Calculated properties

| Compound | Space group | Method | Result |
|---|---|---|---|
| strontium platinum arsenide (Sr$_2$PtAs$_2$) | C2/m | DFT-r2SCAN | formation energy -1.2 eV/atom |
| tin vanadium oxide (SnVO$_4$) | P$\bar{1}$ | r²SCAN+U | shear modulus 100 GPa; Young's modulus 258 GPa |